When the Pt(Hf) defect in zircon-type hafnium(IV) silicate is calculated with r2SCAN with HSE06 band edges + a polaron self-interaction correction (remark: spin-orbit coupling matters here, and is left out; less sure for a partly filled d or f shell; the host's gap may be too narrow), the ε(0/+1) − Ev is 1.16 eV and the Ec − ε(0/+1) is 6.08 eV.